Calculations on the gas-phase dissociative electron attachment e⁻ + AlMe2(NH2) → AlMe(NH2)⁻ + CH3 with CCSD(T)//ωB97X-D3(BJ) (remark: not checked against measurements) yield an E$_{th}$ (thermochemical, 0 K) of 2.57 eV.
Calculations on the gas-phase dissociative electron attachment e⁻ + GeF2(OH) → GeF2 + OH⁻ with PBE0-D3(BJ)//ωB97X-D3(BJ) (remark: not checked against measurements) yield an E$_{th}$ (thermochemical, 0 K) of 0.36 eV.
With CCSD(T)//ωB97X-D3(BJ), we obtain for electron-impact ion-pair formation of Ga⁺ and S⁻ from gas-phase GaS (remark: not checked against measurements) an E$_{th}$ (thermochemical, 0 K) of 7.47 eV.
With r²SCAN-D4//ωB97X-D3(BJ), we obtain for the gas-phase dissociative ionization e⁻ + Ru(C2Me2)(CO)4 → Ru(CO)4⁺ + MeC≡CMe + 2 e⁻ (C2Me2: 2-butyne) (remark: not checked against measurements) an E$_{th}$ (thermochemical, 0 K) of 8.84 eV.
Calculations on the gas-phase dissociative electron attachment e⁻ + GeCl(OMe) → Ge(OMe) + Cl⁻ with r²SCAN-D4//ωB97X-D3(BJ) (remark: not checked against measurements) yield an E$_{th}$ (thermochemical, 0 K) of 0.76 eV.
With B2GP-PLYP-D3(BJ)//ωB97X-D3(BJ), we obtain for the gas-phase dissociative ionization e⁻ + RuO2 → RuO + O⁺ + 2 e⁻ (remark: not checked against measurements) an E$_{th}$ (thermochemical, 0 K) of 19.22 eV.
With r²SCAN-D4//ωB97X-D3(BJ), we obtain for the loss of F⁻ from SiFBrI on gas-phase electron attachment to leave neutral SiBrI (remark: not checked against measurements) an E$_{th}$ (thermochemical, 0 K) of 1.61 eV.
Calculations on the gas-phase dissociative ionization e⁻ + GeMe2(NH2) → GeMe(NH2) + CH3⁺ + 2 e⁻ with CCSD(T)//ωB97X-D3(BJ) (remark: not checked against measurements) yield an E$_{th}$ (thermochemical, 0 K) of 11.27 eV.